Relaxed structures from a DFT study of the reaction TiCl4* → TiCl3* + Cl* on Si-terminated C54-TiSi2(111) precovered with 17.6 H per nm²

They can include metastable forms and reference structures, such as a clean host or a free molecule. Learned potentials proposed many of the starting structures, and made any amorphous part.

A slab (H24Si48Ti24), relaxed in rev-vdW-DF2 with the first 30 atoms held:
96
Lattice="11.8869 0 0 -3.2621 11.4608 0 0 0 25" pbc="T T F"
Si 0.07 2.651 6
Si 6.014 2.651 6
Si 2.945 6.471 6
Si 8.889 6.471 6
Si -0.123 10.292 6
Si 5.82 10.292 6
Si 3.042 1.896 6.934
Si 8.986 1.896 6.934
Si -0.026 5.716 6.934
Si 5.917 5.716 6.934
Si 2.849 9.536 6.934
Si 8.792 9.536 6.934
Ti 5.072 0.384 7.256
Ti 11.016 0.384 7.256
Ti 2.004 4.204 7.256
Ti 7.947 4.204 7.256
Ti -1.065 8.024 7.256
Ti 4.879 8.024 7.256
Ti -0.968 3.448 8.19
Ti 4.975 3.448 8.19
Ti 1.907 7.269 8.19
Ti 7.85 7.269 8.19
Ti -1.162 11.089 8.19
Ti 4.782 11.089 8.19
Si 1.062 1.936 8.512
Si 7.005 1.936 8.512
Si 3.937 5.757 8.512
Si 9.88 5.757 8.512
Si 0.868 9.577 8.512
Si 6.812 9.577 8.512
Si 4.034 1.199 9.432
Si 9.956 1.202 9.427
Si 0.94 5.031 9.393
Si 6.86 4.999 9.428
Si -2.093 8.833 9.431
Si 3.814 8.829 9.395
Si 2.899 3.443 9.695
Si 8.843 3.454 9.728
Si -0.135 7.255 9.714
Si 5.793 7.288 9.73
Si 2.694 11.07 9.68
Si 8.692 11.084 9.705
Si -0.039 2.625 10.634
Si 2.834 6.54 10.601
Si 8.841 6.483 10.687
Si 5.788 10.337 10.65
Si 5.865 2.69 10.781
Si -0.28 10.282 10.752
Ti 7.873 1.102 10.916
Ti 1.783 8.799 10.911
Ti 2.044 1.182 11.026
Ti -0.995 4.973 11.032
Ti 4.8 4.995 10.982
Ti 7.795 8.786 11.028
Ti 4.937 0.337 11.938
Ti 10.915 0.424 11.875
Ti 1.742 4.16 11.877
Si 3.692 10.293 11.939
Si 9.7 2.557 12.04
Si 6.704 6.425 12.05
Ti -1.115 7.978 11.957
Ti 4.862 8.02 12.026
Ti 7.885 4.183 12.051
Si 1.043 6.6 12.243
Si 3.874 2.806 12.269
Si -2.252 10.396 12.309
H 9.079 8.656 12.434
H 3.219 0.947 12.45
H -0.064 4.411 12.475
Si 3.454 5.89 13.12
Si 7.029 1.727 13.21
Si 1.024 9.338 13.239
Si 6.848 9.666 13.208
Si 1.113 1.784 13.27
H 9.022 3.301 13.311
Si 10.018 5.679 13.268
H 5.924 7.121 13.325
H 3.623 7.456 13.396
H 5.245 9.338 13.412
H 6.586 11.22 13.396
H 11.432 1.502 13.47
H 6.76 3.297 13.473
H 8.407 5.436 13.479
H 0.857 10.899 13.529
H 5.59 1.175 13.581
H 1.038 3.35 13.563
H -1.988 7.236 13.55
H -0.444 8.866 13.584
H 4.022 2.779 13.771
H -2.045 10.381 13.804
H 7.724 1.345 14.484
H 3.811 5.45 14.522
H 1.7 8.927 14.511
H 1.666 1.332 14.586
H -1.366 5.214 14.602
H 7.357 9.255 14.56
